Calculated properties

## MnNi3O4 [I4/mmm, tetragonal]
r2SCAN+U results
ΔHf: -1.40 eV per atom

## ErCl3 [C2/m]
vdW-DF3-opt2 results
ΔHf: -2.48 eV per atom
experimental value: formation enthalpy = -229.1 kcal/mol (298 K)

## Be3LiH7 [C2, monoclinic]
r²SCAN results
ΔHf: -0.12 eV per atom

## K2SeBr6 [P-3, trigonal]
optB86b-vdW results
ΔHf: -0.90 eV per atom